{"formula": "beta-Si3N4", "sg": "P63/m", "case": "interstitial Pt, charge +1, spin 1/2, about Ci symmetry, nucleus: N with 3 Si at 1.74 to 1.75 Å, 2.67 Å from the atom with the most spin, mean of 2 alike", "xc": "r2SCAN on HSE06 geometries", "remark": "in a test radical the isotropic part was over 25% off the all-electron value", "isotropic ¹⁴N hyperfine coupling a [MHz]": -1.92, "axial ¹⁴N hyperfine coupling b (A∥ = a + 2b) [MHz]": -0.28}